{"compound": "cubic Ru2ZrGe (ruthenium zirconium germanide)", "space_group": "Fm-3m", "method": "GGA-PBE", "cell volume per atom [Å³/atom]": 15.5}